Computed values

crystal; space group; functional; remark; result
Cd2HgTe3; Cmc21, No. 36; r2SCAN + spin-orbit coupling; The undoped crystal's own electrons and holes change the coefficient by 10 μV/K or more up to 10¹⁸ per cm³ at 600 K and up to 10¹⁹ at 900 K, and the second set's often at heavier doping and lower temperature too. Those values, of which some even have their sign reversed, hang on the gap, and on giving electrons and holes the same relaxation time. r2SCAN usually makes a gap too narrow. HSE06 gives these bands a gap of 0.76 eV; "S_undoped(300 K) -611 μV K⁻¹; S_undoped(600 K) -312 μV K⁻¹; S_undoped(900 K) -209 μV K⁻¹"
Ag5LaF8; I-4m2, No. 119; r2SCAN + spin-orbit coupling; "The undoped crystal's own electrons and holes change the coefficient by 10 μV/K or more up to 10¹⁹ per cm³ at 900 K, and the second set's often at heavier doping and lower temperature too. Those values hang on the gap, and on giving electrons and holes the same relaxation time. r2SCAN usually makes a gap too narrow. HSE06 gives these bands a gap of 2.62 eV; The holes are so heavy that they may hop rather than move in bands, which the calculation assumes"; S_undoped(900 K) -665 μV K⁻¹